Calculated properties

Mn$_{7}$N$_{2}$Ni (#123), cell parameters taken from Mn$_{7}$PdN$_{2}$ | r2SCAN meta-GGA (remark: doubtful: the run may have ended in a false, metastable or unconverged electronic or spin state) | magnetization M: 1.65 Bohr magnetons per atom
In$_{4}$SSe$_{3}$Te$_{2}$ (#160) | r2SCAN+rVV10 | computed energy band gap: 0.00 eV
La$_{2}$LiNbO$_{6}$ (#14), (001) biaxial strain, ε = +2.4% | HSE06 hybrid DFT | computed direct gap E$_{g}$,dir: 5.189 eV | strain-induced change in total energy: 6.131 meV atom⁻¹ | average in-plane stress (tensile positive): 3.272 GPa
F$_{6}$HgPb (#148) | r2SCAN meta-GGA (remark: doubtful) | computed direct gap E$_{g}$,dir: 1.842 eV
NiPt$_{3}$ (#123), +0.8% uniaxial deformation along [001] | DFT (PBEsol) | atomic volume: 14.0 Å³/atom
C$_{16}$H$_{12}$S$_{2}$ (#4) | r2SCAN+D3(BJ)-ATM (remark: doubtful) | electron band mass: 5.69 m0
Ag$_{6}$BiO$_{8}$Sb (#146), cell parameters taken from Ag$_{6}$BiAsO$_{8}$ | DFT-LDA | computed energy band gap: 0.00 eV
Au$_{2}$BiSn (#187) | r2SCAN meta-GGA | atomic volume: 24.5 Å³/atom
Au$_{2}$In$_{4}$Pd (#166) | DFT (PBEsol) (remark: without LO-TO splitting) | highest optical phonon frequency at Γ: 183 1/cm
As$_{3}$Ga$_{4}$P$_{5}$Sb$_{4}$ (#25) | WC | atomic volume: 22.0 Å³/atom
AtI$_{3}$Si (#31), under 6 GPa pressure | HSE06+D3 | distance from Si to its farthest first-shell neighbor: 2.476 Å | (V − V$_{0}$)/V$_{0}$: -33.78 %
C$_{3}$Nb$_{2}$W$_{2}$ (#12) | MACE-MPA-0 (machine-learned potential) | atomic volume: 12.1 Å³/atom
Cu$_{4}$PtSr (#187) | vdW-DF-cx | DOS near E$_{F}$ (about ±0.2 eV): 0.270 states/eV per atom
AlBaBr$_{6}$ (#225) | DFT-LDA | atomic volume: 42.1 Å³/atom
Co$_{2}$CrMnZr$_{2}$ (#63), (100) biaxial strain, ε = +3% | DFT (PBEsol) (remark: doubtful) | magnetization M: 0.12 Bohr magnetons per atom
Co$_{3}$Nb$_{2}$Ru (#166), (0001) biaxial strain, ε = -1.5% | rVV10 | DOS near E$_{F}$ (about ±0.2 eV): 1.482 states/eV per atom
AgBC$_{4}$N$_{3}$P (#160), +1.2% uniaxial deformation along [11-20] | r2SCAN+D3(BJ) | computed energy band gap: 4.07 eV
Ba2PbTe3 (P-3m1), +2% biaxial strain in the (0001) plane | HSE06 hybrid DFT | electron band mass: 0.28 m0
Cu$_{3}$PdSc$_{4}$ (#65) | PET-OMat-S (machine-learned potential) | atomic volume: 17.5 Å³/atom
AsNb$_{9}$O$_{25}$ (#85), -3% uniaxial deformation along [110] | r2SCAN+rVV10 (remark: doubtful) | electron band mass: 1.30 m0
SiTa$_{3}$ (#82) | HSEsol | DOS near E$_{F}$ (about ±0.4 eV): 0.461 states/eV per atom
CSc$_{2}$SnZn (#123) | r2SCAN meta-GGA | E$_{form}$: -0.56 eV/atom
CuMnRbTe$_{2}$ (#119), -1.2% uniaxial deformation along [001] | DFT (PBEsol) | max. atomic spin moment m$_{s}$: 4.074 μB | strain-induced change in total energy: 0.410 meV atom⁻¹ | uniaxial normal stress (compression negative): -0.359 GPa
Co$_{3}$Ni (#194) | TPSS | DOS near E$_{F}$ (about ±0.2 eV): 0.633 states/eV per atom | spin polarisation in the vicinity of the Fermi level: -51.80 % | max. atomic spin moment m$_{s}$: 1.659 μB